Task: estimate the r²SCAN+rVV10 result for K3AcNp2Te6 in C2/m.
Answer: magnetic moment 0.67 μB per atom

Q: What does DFT-r2SCAN give for Ru<sub>2</sub>Ca<sub>3</sub>SrO<sub>8</sub> in Iba2, #45?
A: The magnetic moment is 0.29 μB per atom.